At the PBEsol level, Mn2Ge (P63/mmc) (-1% biaxial strain in the (0001) plane) shows a net moment of 1.31 μB/atom.

According to BEEF-vdW, TiNiCo5 (P4/mmm, tetragonal) has a net moment of 1.08 μB/atom.